formula	space group	system	method	remark	A_iso(⁶⁹Ga) [MHz]	⁶⁹Ga anisotropic hyperfine parameter b (A∥ = a + 2b) [MHz]
wurtzite GaN	P63mc, hexagonal	complex of a magnesium atom occupying a gallium lattice site and a manganese atom occupying a gallium lattice site, charge 0, spin 3/2, about Cs symmetry, nucleus: Ga with 4 N at 1.94 to 1.98 Å, 3.18 Å from the atom with the most spin, mean of 2 alike	PBEsol on HSE06 geometries	the isotropic part lacks core polarization	35.5	2.44